According to r²SCAN+rVV10, the reaction [C6H5FN]* + HfCl4 → Cl* + [C6H5FN]HfCl3 at a full inhibitor layer of FC6H4NH2 (bound by FC6H4NH2 + OH* → C6H5NF* + H2O; 3.3 per nm²) on amorphous HfO2 with 6.7 OH per nm² (1.19 nm² cell) (remark: not checked against measurements; one patch of a glass that a learned potential made) has a reaction energy to the fully separated products, referenced to the separated reactants of 0.04 eV.